Task: estimate the rev-vdW-DF2 result for substitutional Nb at the Si site 3.0 Å below the Co/Si-terminated CoSi(100) surface (remark: this method missed its lab check on pure metals).
Answer: segregation energy (from the like site 4.4 Å deep, negative if this site is favored) -0.08 eV